Simulation summary

HSE06 gives La on Hf's site next to Y on Hf's site in monoclinic HfO2 (P21/c) (charge -1, spin 1/2, about C1 symmetry, nucleus: O with 3 Hf at 2.13 to 2.21 Å and 1 La at 2.43 Å, 4.44 Å from the atom with the most spin) (remark: this charge is never the stable one) an isotropic hyperfine parameter a for ¹⁷O of -3.36 MHz, an anisotropic ¹⁷O hyperfine coupling constant b (A∥ = a + 2b) of -2.14 MHz, an eQV_zz/h at the ¹⁷O nucleus of 0.96 MHz, an EFG asymmetry parameter η of 0.44, a Voronoi atomic spin population ρ of 0.011 electrons and a Np↑ − Np↓ in the atom's PAW sphere of 0.010 electrons.

PBE0-D3(BJ)/SMD//B3LYP-D4 predicts that the HCl + Sn(OH)(OSnOH) reaction yielding SnCl(OH) + Sn(OH)2 in water (undissociated molecules at 1 mol/L in pure water, no explicit solvent) (remark: checked against only a few measurements) has a ΔG of reaction (25 °C) of -82.9 kJ mol⁻¹.

r²SCAN predicts that the complex formed by Si on the Ga site and Si on the Ga site in cubic gallium(III) phosphide (charge +1, C2v symmetry, local vibrational mode: the 2nd highest of 6, shared by the defect's Si and Si) (remark: a nearby empty level may soften the modes too much) has a harmonic frequency shift Δω of the defect with a ³⁰Si–³⁰Si pair relative to ²⁸Si–²⁸Si of -8.0 1/cm.

optB88-vdW on rev-vdW-DF2 geometries gives an ordered monolayer of the sulfonic acid C12H26O3S (R-SO3H → RSO3* + ½ H2, R = dodecyl) on bare Ir(111) (5.24 molecules per nm², 1 per cell) (remark: this kind of calculation missed its lab check; such changes were mostly too negative; noisy by about 0.05 eV) a coating-induced work function change of -3.43 eV.

HSE06-D3(BJ)//r2SCAN+rVV10 predicts that the reaction O-H* + Sn(iPr)(NMe2)3 → O-Sn(iPr)(NMe2)2* + HNMe2 (first ligand exchange) on OH-functionalized amorphous InGaZnO4 (6.9 groups/nm²) (1.16 nm² cell) (remark: one patch of a glass that a learned potential made) has an energy of the slab's lowest unoccupied state relative to the vacuum level after reaction and removal of any gas-phase product of -2.82 eV.

collision-limit rate theory on ωB97M-V//ωB97X-D3(BJ) predicts that the gas-phase protolysis Ir(acac)(CO)2 + (CH3)3CNH2 → Ir((CH3)3CNH)(CO)2 + Hacac (Hacac: acetylacetone (enol), acac: acetylacetonate) (remark: this method missed its lab check on rates; no saddle was found, and the real rate may be far lower) has an upper bound on log10 k_HPL at 100 °C (k in cm³/molecule/s) of -26.5, an upper bound on log10 k_HPL at 200 °C (k in cm³/molecule/s) of -22.7, an upper bound on log10 k_HPL at 300 °C (k in cm³/molecule/s) of -20.2 and an upper bound on log10 k_HPL at 400 °C (k in cm³/molecule/s) of -18.5.

DLPNO-CCSD(T)/CBS//B3LYP-D4 plus ωB97M-V/SMD solvation predicts that the reaction of the OH⁻ anion with GeH2F–SiH3 (model compound for SiGe) that cleaves the Ge–Si linkage in water (3 further explicit waters, etchant at 1 mol/L, associative path) (remark: this method missed its lab check; no saddle was found, so a constrained structure stands in for it) has a relative free energy of TS2 at 25 °C (Ge-Si cleavage, separated reactants taken as zero) of 90.1 kJ mol⁻¹ and a ΔG‡ for Ge-O bond formation via TS3 measured from the separated reactants at 25 °C of 85.2 kJ mol⁻¹.

HSE06 on r2SCAN geometries predicts that an In atom (bonded to 6 O; 3.52 Å from the defect) at an O vacancy holding two H (charge 0; as two H on metals; the missing O was bonded to 2 In and 2 Ga; nearest metals Ga at 2.0 Å, Ga at 2.0 Å, In at 2.6 Å, In at 2.6 Å and Ga at 3.5 Å) in amorphous In-Ga oxide (In:Ga = 2:1) (remark: such values missed their lab check, which had only other elements; a learned potential made the glass) has a quadrupole coupling constant C_Q of ¹¹⁵In of -263 MHz.

LC-ωPBE-D3(BJ)/SMD//B3LYP-D4 predicts that breaking of the Si-C linkage in SiF3-CH2SiH3 (model of SiC or SiCO) by two HF molecules, aqueous (3 further explicit waters, etchant at 1 mol/L, its parts already together, associative path) (remark: this method missed its lab check; the change with temperature is unreliable) has a log10 of the per-bond transition state theory rate in s⁻¹ at 80 °C with 1 M preformed etchant complex of -9.9.

r2SCAN+rVV10//rev-vdW-DF2 gives the reaction Cu(hfac)(cod)* → Cu(hfac)* + cod* on Al-terminated θ-CuAl2(001) precovered with 21.9 Cu per nm² (1.83 nm² cell, cod: 1,5-cyclooctadiene, hfac: hexafluoroacetylacetonate) (remark: the same calculation in rev-vdW-DF2 missed its lab check on clean surfaces' barriers; the surface itself rearranges; the layer rearranges into a lower form than its reference; an adsorbed state may be short-lived; it may split as it lands; the barrier may be far too high, as the path may not begin at the reactant's lowest pose; counts from the reactant's rearranged layer; the top may be too high, as its layer is in a higher form than the reactant's; the layer is metastable; only an estimate, as no saddle converged) a forward activation barrier from the adsorbed reactant of 0.24 eV.

DD-r2SCAN predicts that Ta at an interstitial site in α-aluminium oxide (net spin 1 μB at charge +2 and 2 μB at charge +1) (remark: one charge is never the lowest (negative U)) has a (+2/+1) defect level above the top of the valence band of 6.29 eV and a (+2/+1) defect level below the bottom of the conduction band of 3.86 eV.

r²SCAN gives the complex formed by Si on the Sb site and a Sb monovacancy in zinc-blende gallium(III) antimonide (F-43m) (charge 0, C1 symmetry, local vibrational mode: the 2nd highest of 3) a fraction of the mode's kinetic energy localized on the defect's Si atom of 0.80, a kinetic energy fraction of the mode localized on the larger contributor of the 2 Ga neighbors at 2.43 Å from the defect Si of 0.10, a mode KE fraction on one Ga at 2.43 Å from defect Si (lower of 2 values) of 0.09 and a displacement angle θ relative to ⟨110⟩ (defect Si) of 5 degrees.

r2SCAN + one-dimensional multiphonon theory with HSE06 coupling predicts that B at an interstitial site in low quartz (silicon dioxide) (net spin 0 μB at charge +1 and 1 μB at charge 0, in a metastable form at charge 0) (remark: one charge is never the lowest (negative U); from an extrapolated curve; such values missed their lab check badly, and real capture can be far faster) has an electron-capture cross section of the +1 charge state at room temperature, direct multiphonon process of 1.3e-14 cm².

LAK on r2SCAN geometries gives an O atom (bonded to 3 Ga; 3.06 Å from the defect) at interstitial H (charge -1; as a hydroxyl; nearest metals Ga at 2.5 Å, Zn at 2.5 Å, Zn at 2.5 Å, Zn at 2.6 Å and Ga at 2.7 Å) in amorphous Ga-Zn-O with Ga:Zn = 2:1 (remark: such values missed their lab check; a learned potential made the glass; metals trap two of the electrons; includes a lasting rearrangement of the glass) a ¹⁷O quadrupole coupling C_Q (eQV_zz/h) of 5.08 MHz.

r2SCAN+rVV10//rev-vdW-DF2 gives the reaction Al(CH3)3F* + PtF5* → Al(CH3)2F* + Pt(CH3)F5* on Pt(111) (remark: the same calculation in rev-vdW-DF2 missed its lab check; a bond is so stretched that an adsorbate may be little more than its pieces; a lower minimum lies just before the saddle; only an estimate, as no saddle converged) an activation energy relative to the separately adsorbed reactants of 1.29 eV.

HSE06 gives near-interfacial V_O defect with one H atom added, a-ZrO2 on a-Al2O3 (0.1 Å into the amorphous Al2O3 from interface 1) (remark: one site in one model; the defect moves or rebonds away from this site; a lower structure may be missing; the passivant doesn't stay bonded at the defect; includes a wider rearrangement of the stack; not checked against measurements) an E_bind of H (isolated-atom reference, positive = stable against loss of the atom), EF at the amorphous ZrO2 VBM of 5.11 eV and a H binding energy with EF at midgap of a-ZrO2 (free-atom reference, positive = bound) of 2.57 eV.

ωB97M(2) with measured sublimation enthalpies predicts that the reaction Ni(CH2CHCH2)Cp(g) + 2 chd(g) → Ni(s) + 10/3 C6H6(g) + 3 H2(g) (chd: 1,3-cyclohexadiene) (remark: the same calculation in ωB97M-V missed its lab check) has a heat of reaction at 298 K (ΔH) of -0.50 eV.

ωB97X-D3(BJ) predicts that the gas-phase protolysis Ga(CH3)3 + PH3 → Ga(CH3)2(PH2) + CH4 has a newly formed Ga–P bond distance in product 1 of 2.31 Å, a Mayer bond order of the new Ga-P bond in the first product of 1.05, a Hirshfeld partial charge on the Ga atom of the first product of 0.46 e, a H-C distance (new bond, second product) of 1.10 Å and a Mayer bond order (MBO) of the newly formed H–C bond in the second product of 1.00.

r²SCAN gives an O atom (bonded to 2 In and 2 Zn; 3.93 Å from the defect) at interstitial H (charge +1; as a hydroxyl; nearest metals Zn at 2.4 Å, Zn at 2.4 Å, Zn at 2.6 Å, In at 2.6 Å and In at 2.9 Å) in amorphous In-Zn-O with In:Zn = 1:3 (remark: not checked against measurements; a learned potential made the glass; without the cell's charged background, about 0.2 eV higher per unit of positive charge; with the core hole its sign may differ) an initial-state O 1s binding energy relative to the average for oxygen in the defect-free film of 0.39 eV and an initial-state oxygen 1s core-electron binding energy minus that of the same atom without the defect of 0.14 eV.

GGA-PBEsol gives in-plane F diffusion along the coincidence interface between Cu(111) and Si-terminated 3C-SiC(111) (matched at 13:9 surface cells, rotated by 13.9°, SiC strained by -1.4% and -1.4%) (remark: the same calculation in r2SCAN missed its lab check; an idealized interface) a segregation energy relative to the most stable site in bulk Cu (negative = favourable) of -2.19 eV.

one-shot HSE06 on r2SCAN+rVV10 orbitals and geometries predicts that a free-standing (001) slab of monoclinic (P21/c) ZrO2 with 6 cation layers (2×1 cell, bare, doped with 2 N for O and 1 O vacancy per 54 Å² cell, dopants in the middle layers) (remark: not checked against measurements; the doped film is only metastable; the k-mesh can miss a band edge) has an ionisation energy on the higher-vacuum-level side of 8.33 eV, an ionization energy of the surface with the lower vacuum level of 8.18 eV, a depth of the conduction band minimum below the higher of the two surface vacuum levels of 3.85 eV, an electron affinity χ at the face with the lower vacuum level of 3.70 eV and a calculated band gap Eg (counting any surface states) of 4.48 eV.

r2SCAN ΔSCF gives an O atom (bonded to 3 Ti at 2.18 to 2.19 Å and 2 Zr at 2.27 to 2.36 Å; 2.9 Å from the defect's centre; 1.3 Å outside the electrode's outer plane that the polarization points away from) at H on O's site (1.2 Å outside the electrode's outer plane that the polarization points away from) in a stack of TiN(111)/o-Hf0.5Zr0.5O2/TiN(111) heterostructure with extra O at an areal density of 5.6 nm⁻² (remark: atoms' shifts narrowly missed their lab check; one small model of the interface; the oxide has a head-to-head domain wall; the shift's zero is unsure by a few tenths of an eV) an O 1s BE shift with respect to the mean pristine orthorhombic Hf0.5Zr0.5O2 line between 3 and 5.5 Å from the metal of -0.35 eV.

HSE06 gives Cr on the Al site in w-aluminium nitride (net spin 4 μB at charge -1 and 5 μB at charge -2) a (−1/−2) defect level above the top of the valence band of 5.08 eV and a (−1/−2) defect level below the bottom of the conduction band of 0.52 eV.

harmonic transition-state theory on rev-vdW-DF2 predicts that the reaction HCOOH* → HCO* + OH* on Ru(0001) precovered with 1.3 dmbd per nm² (1.59 nm² cell, dmbd: 2,3-dimethylbutadiene) (remark: this method missed its lab check on clean surfaces' barriers; an adsorbed state may be short-lived) has a common logarithm of the rate constant of the back reaction in s⁻¹ per site, at 300 °C and unit coverages of 6.8.